{"formula": "(100)-oriented Zn₃Ca₂ surface", "sg": "Immm", "case": "8.8 Å thin film", "xc": "BLYP", "γ_surf [J m-2]": 0.81}
{"formula": "(10-10)-oriented Ni₃ZrGe₂ surface", "sg": "P6₃/mmc", "case": "6.8 Å thin film", "xc": "r²SCAN", "γ_surf [J m-2]": 1.98}
{"formula": "SrRuOsO6", "sg": "P312", "case": "(11-20) surface, 10.5 Å film", "xc": "mBEEF", "remark": "doubtful: it includes the strain energy of another functional's geometry", "γ_surf [J m-2]": 0.70}
{"formula": "SnHfSc", "case": "film with its surfaces parallel to the (100) planes, t_film ≈ 8 Å, surface ∥ parent {110}_tet, Ti replacing the outermost Sc", "xc": "GGA-PBEsol", "electron work function [eV]": 3.97}
{"formula": "2H-TaS₂", "sg": "P6₃/mmc", "case": "As-on-Ta substitution, 1/8 substitution", "xc": "r2SCAN+rVV10", "substitution energy [eV]": 4.63}
{"formula": "Zr5RuFe4", "sg": "P4/mmm", "case": "(101) surface, 9.3 Å film", "xc": "HSE", "computed E_gap [eV]": 0.00}
{"formula": "Mo₂FeCsO₈", "sg": "P-3", "case": "neutral antisite Fe on the Mo sublattice, 36-atom supercell, elemental reference states", "xc": "HSE", "remark": "not the ground state; doubtful: it includes the strain energy of another functional's geometry", "formation energy [eV]": 6.66}
{"formula": "MoNb₂ZrS₈", "sg": "P3m1", "case": "Bi-on-Nb substitution (site 1 of 2), 1/6 substitution", "xc": "HSEsol", "highest spin magnetic moment among all atomic sites [μ_B]": 0.631}
{"formula": "(010)-oriented AlGa₂Ru₃ surface", "sg": "Cmmm", "case": "19.0 Å thin film", "xc": "r²SCAN", "γ_surf [J m-2]": 1.91}
{"formula": "4Hb-TaSe₂", "sg": "P6₃/mmc", "case": "Sn-on-Se substitution (site 2 of 2), 1/24 substitution", "xc": "DFT-LDA", "mean density of states in a window of roughly ±0.4 eV centred on E_F [states/eV per atom]": 0.550}
{"formula": "Hf2Ti3Al2C3", "sg": "R3m", "case": "N substituting for C (next to 6 Hf), 1 in 12", "xc": "r²SCAN", "lattice constant a [Å]": 3.157, "lattice constant c [Å]": 49.34, "mean dopant–neighbour distance over the 6 closest atoms [Å]": 2.239, "volume change per atom [%]": -0.574}
{"formula": "TaVMo6", "sg": "P4/mmm", "case": "Nb substituting for Ta, 1 in 4", "xc": "r²SCAN", "lattice constant a [Å]": 4.449, "lattice constant c [Å]": 6.295, "mean dopant–neighbour distance over the 8 closest atoms [Å]": 2.739, "volume change per atom [%]": 0.018}
{"formula": "(010)-oriented orthorhombic SnTi₃ surface", "case": "15.6 Å thin film", "xc": "GGA-PBEsol", "γ_surf [J m-2]": 1.74}
{"formula": "HgAgCuSiS₄", "sg": "I-4", "xc": "PET-OMAD-S (machine-learned potential)", "formation energy per atom [eV/atom]": -0.40}
{"formula": "CuAgW", "case": "film with its surfaces parallel to the (100) planes, ca. 11 Å thick", "xc": "AM05", "electron work function [eV]": 4.13}
{"formula": "PtTaS₂Se₂", "sg": "P3m1", "case": "neutral antisite Pt on the Ta sublattice, 24-atom host supercell", "xc": "r2SCAN+rVV10", "mean density of states in a window of roughly ±0.4 eV centred on E_F [states/eV per atom]": 0.282}
{"formula": "(001)-oriented TaBa₂Li₃N₄ surface", "sg": "C2/c", "case": "9.6 Å thin film", "xc": "MACE-MPA-0 (machine-learned potential)", "γ_surf [J m-2]": 0.63}
{"formula": "(100)-oriented Au₂RhSc surface", "sg": "I4/mmm", "case": "9.7 Å thin film", "xc": "r2SCAN+SOC", "electron work function [eV]": 4.43}
{"formula": "(010)-oriented MgSiPAs surface", "sg": "Cc", "case": "12.4 Å thin film", "xc": "GGA-PBEsol", "computed E_gap [eV]": 0.97}
{"formula": "Mg2SiO4", "sg": "Fddd", "case": "Al substituting for Si, 1 in 4", "xc": "HSE", "computed largest eigenvalue gap in the neighborhood of the Fermi level [eV]": 5.003, "computed HOMO-LUMO gap [eV]": 0.288, "net μ_spin per cell [μ_B]": 1, "highest spin magnetic moment among all atomic sites [μ_B]": 0.197, "measured": "undoped Mg2SiO4 (forsterite, Pnma): band gap 8.8 eV"}
{"formula": "ZnCN₂", "sg": "C2", "case": "Se-on-N substitution, 1/16 substitution", "xc": "DFT-LDA", "remark": "doubtful: it includes the strain energy of another functional's geometry", "substitution energy [eV]": 3.13}
{"formula": "CsRb2Au3As2", "sg": "C2/m", "xc": "GGA-PBEsol", "mean atomic volume [Å³/atom]": 29.9}
{"formula": "RuCo₃Rh₂", "sg": "P-1", "xc": "GGA-PBEsol", "bulk modulus K [GPa]": 260}
{"formula": "Ga₂Te₅", "sg": "I4/m", "case": "W-on-Te substitution (4-fold site), 1/20 substitution", "xc": "HSE", "substitution energy [eV]": 2.57}